{"formula": "amorphous ZrSiO4", "case": "one H2O molecule, at one cell's lowest site, centred 2.39 Å from the nearest atom of the undisturbed glass, closest contact H to O 2.00 Å", "xc": "r2SCAN+rVV10", "remark": "not checked against measurements; a learned potential made the glass; bonds of the glass change; for the intact gas, which may also react with the glass", "E_sol (vs. free gas, < 0 if bound) [eV]": -1.12, "zero-point energy (ZPE) contribution to the energy of solution [eV]": 0.11}
{"formula": "an extra In atom in amorphous Ru80P20", "case": "relaxed from the largest voids, mean over sites", "xc": "PBEsol on r2SCAN geometries", "remark": "not checked against measurements; a learned potential made the glass; other atoms move most in some hops", "E_sol at the saddle point of the easiest hop, referenced to bulk In [eV]": 2.86}
{"formula": "amorphous In-Ga oxide (In:Ga = 1:5)", "case": "Ga atom (bonded to 5 O at 1.87 to 2.11 Å), defect-free, quenched sample 5", "xc": "LAK on r2SCAN geometries", "remark": "such values missed their lab check; a learned potential made the glass; the sign means little, as η is near 1", "⁷¹Ga QCC (C_Q) [MHz]": 14.1}
{"formula": "Hf at the fcc Cu Σ17(410)[001] symmetric tilt grain boundary", "case": "solute coverage of one atom per 0.79 nm²", "xc": "r²SCAN", "remark": "this method missed its lab check", "E_seg,min (from a bulk Cu substitutional site, negative if bound) [eV]": -1.56}
{"formula": "metathesis reaction NbF₅ + In(CH₃)₃ → Nb(CH₃)F₄ + In(CH₃)₂F in the gas phase", "xc": "transition-state theory with Eckart tunneling on ωB97M-V//ωB97X-D3(BJ)", "remark": "not checked against measurements; in ωB97M-V at 300 °C it's limited by the products' separation, so only an upper bound; overstated, as the saddle lies below the reactants", "log10 rate constant (cm3 molecule-1 s-1, 100 °C, high-P limit)": -14.7, "log10 rate constant (cm3 molecule-1 s-1, 200 °C, high-P limit)": -13.5, "log10 rate constant (cm3 molecule-1 s-1, 300 °C, high-P limit)": -12.7, "log10 rate constant (cm3 molecule-1 s-1, 400 °C, high-P limit)": -12.3}
{"formula": "amorphous In-Ga-Zn oxide (In:Ga:Zn = 2:1:2)", "case": "Ga atom (neighbours O at 1.86, 1.94, 1.95 and 2.01 Å; H at 1.71 Å; nearest metal Zn at 2.87 Å; 1.71 Å from the defect) at an O vacancy holding one H (charge -1; as H on metal; the missing O was bonded to 2 In and 1 Ga; nearest metals Ga at 1.6 Å, In at 1.6 Å, In at 2.8 Å, Ga at 3.2 Å and Zn at 3.5 Å)", "xc": "HSE06 on r2SCAN geometries", "remark": "such values missed their lab check; a learned potential made the glass; it may ionize in a larger cell; metals trap two of the electrons, and in HSE06 such forms are almost never as stable as charge +1", "⁷¹Ga QCC (C_Q) [MHz]": 20.2, "EFG tensor asymmetry": 0.19}
{"formula": "amorphous SiOCN with 11% H (modelled as Si40O40N18C10H14)", "case": "reaction Si-N + CH3OH → Si-OCH3 + H-N of one molecule with one Si-N bond, at one 1.78 Å bond picked as typical, with the attacked Si bonded to 1 O, 2 N and 1 C, and the leaving N to 3 Si at angles of 109° and 126° to the bond", "xc": "PBE0-D3(BJ) on r2SCAN+rVV10 geometries", "remark": "the glass is a bond-switching model", "computed supercell bandgap at the Γ point prior to insertion of the molecule [eV]": 6.04, "computed Γ–Γ gap of the periodic cell at the reactant-complex geometry [eV]": 6.08}
{"formula": "zinc-blende-type Zn₀.₆₇Mg₀.₃₃O alloyed with Si, with cation-site fractions of 4.17% Si and 4.17% compensating vacancies", "case": "zero stress, one Zn₂₈Mg₁₆Si₂O₄₈ special quasirandom structure (SQS)", "xc": "r2SCAN+rVV10", "volume/cation [Å³]": 23.35}